{"formula": "Cu3TaTeS3", "sg": "R3m, No. 160", "xc": "HSE", "calculated direct gap E_g^dir [eV]": 3.12, "calculated E_gap with SO coupling [eV]": 2.40, "ρ_calc [g/cm^3]": 5.38, "formation energy with respect to competing phases [meV per atom]": -5}
{"formula": "RbBi4Se7", "sg": "C2/m", "xc": "HSE", "calculated direct gap E_g^dir [eV]": 1.49, "calculated E_gap with SO coupling [eV]": 0.98}